DFT results

Crystal; Case; Theory; Remark; Binding energy to the wall (positive if they attract) [eV]; Size of its energy difference between the two domains [eV]
Fe on the Zn site at the 180° domain boundary on the (21-30) plane in wurtzite ZnO; kinked IDB*, kink spacing 2½ cells, migrating by kink motion, charge state +1, one defect per 89 Å² of wall; HSE06 on r2SCAN+rVV10 geometries; "not checked against measurements; uncorrected for its images' field, which can attract the wall"; 0.081; 0.002
Hf in place of Ti at the head-to-tail 90° domain wall on (101) in tetragonal PbTiO3; charge 0, defect at (0.5, 0.5, 0.5) of the non-polar parent's cell, one defect per 89 Å² of wall; r2SCAN+rVV10; not checked against measurements; 0.128; 0.000